The band of the rock of CH3 bonded to C (the higher in wavenumber of 2 such; one mode per cell) at the reacting site after the step O-H* + Hf(MeCp)2Me(OMe) → O-Hf(MeCp)Me(OMe)* + MeCpH on α-cristobalite SiO<sub>2</sub>(101) with a single-silanol density of 4.9 nm⁻² (A<sub>cell</sub> = 1.6 nm²) was studied in rev-vdW-DF2 (remark: not checked against measurements; the product may have lower forms), where its integrated IR absorption intensity per cell, polarised along the surface normal equals 1.0 km/mol.
Within DFT (PBEsol), the band of the Si-N stretch of NH2 bonded to Si (mixed with the motion of the slab's own bonds; 6 modes per cell) at the reacting site before the step N-MoF5* + N2H4 → N-MoF4(NHNH2)* + HF (earlier: MoF6 binds at N-H and loses F as HF; one surface proton had also moved) on β-Si<sub>3</sub>N<sub>4</sub>(0001) with surface densities of 6.0 nm⁻² for NH<sub>2</sub> and 6.0 nm⁻² for NH (A<sub>cell</sub> = 1.5 nm²) (remark: not checked against measurements; less sure, as it couples to atoms that were held) is found to have an integrated IR absorption intensity per cell, polarised along the surface normal of 21 km/mol.
The band of the Ge-H stretch of GeH3 bonded to Si (4 modes per cell) at the reacting site after the step Ge2H6(g) → GeH3* + GeH3* (at two top atoms that face each other across a trough (bare Si and bare Si)) on otherwise H-covered Si(110) (1.3 nm² cell) was studied in rev-vdW-DF2 (remark: not checked against measurements; the product may have lower forms), where its integrated IR absorption intensity per cell, polarised along the surface normal equals 55 km/mol.
Within r2SCAN+rVV10, the band of the O-H stretch of OH bonded to Hf (one mode per cell) at the reacting site before the step O-H* + O-MoO2Cl* → (O)2MoO2* + HCl (earlier: MoO2Cl2 binds at O-H and loses Cl as HCl) on hydroxylated m-HfO<sub>2</sub>(-111) with 2.3 terminal and 2.3 bridging OH groups per nm² (A<sub>cell</sub> = 1.3 nm²) (remark: not checked against measurements; other bonds also changed, which the equation doesn't show) is found to have an integrated IR absorption intensity per cell, polarised along the surface normal of 11 km/mol.
The band of the symmetric Ru-C stretch of CH2 bonded to three Ru (one mode per cell) at the reacting site after the step Me* → CH2* + H* (earlier: Me is adsorbed alone) on clean (0001) surface of ruthenium (A<sub>cell</sub> = 1.0 nm²) was studied in DFT (PBEsol) (remark: not checked against measurements; the product may have lower forms), where its integrated IR absorption intensity per cell, polarised along the surface normal equals 0.0 km/mol.